Computed values

When MgHfIrAl in F-43m is calculated with HSE06, the ΔH_f is -0.78 eV per atom. When NaLuRuH6 in F-43m (+4.5% shear strain between [110] and [001]) is calculated with GGA-PBEsol, the frequency of the lowest Γ-point optical mode (negative values denote imaginary frequencies) is 132.5 1/cm, the average high-frequency dielectric constant is 5.631 and the directionally averaged long-wavelength refractive index is 2.373. We ran GGA-PBEsol on Y3C2 in C2/m and found that its DOS near E_F (about ±0.4 eV) is 0.489 states/eV per atom. When Cu3Al5 in Cmm2 is calculated with LDA (remark: doubtful), the DOS near E_F (about ±0.2 eV) is 0.317 states/eV per atom. We ran GGA-PBEsol on TiPd in Pmma (on the lattice of TiAg) and found that its frequency of the lowest Γ-point optical mode (negative values denote imaginary frequencies) is 70.87 1/cm. When KSeO2Cl in P21/m is calculated with HSE06, the calculated E_g is 3.19 eV. When Rh2AgSn in Fm-3m is calculated with HSE06, the ΔH_f is -0.39 eV per atom. We ran GGA-PBEsol on L11 PtCu and found that its frequency of the lowest Γ-point optical mode (negative values denote imaginary frequencies) is 114.4 1/cm. We ran MACE-MPA-0 (machine-learned potential) on Y2NiMg in P4/mmm (remark: without LO-TO splitting) and found that its highest optical phonon frequency at Γ is 201 1/cm. We ran AM05 on Al4Se3Po2 in C2/m and found that its calculated E_g is 0.00 eV. When Mg2Hg2TeSe3 in Fmm2 is calculated with B3LYP+SOC, the B_0 is 41 GPa. When Sr2BeN2 in I4/mmm is calculated with PET-MAD-S 1.6 (machine-learned potential), the mean phonon thermal conductivity κ_ph at a temperature of 300 K is 8.291 W m-1 K-1, the in-plane (⊥ c) lattice thermal conductivity at 300 K is 8.350 W m-1 K-1, the κ_L,c(300 K) is 8.174 W m-1 K-1 and the mean κ_lat of the monoisotopic crystal at T = 300 K is 8.318 W m-1 K-1.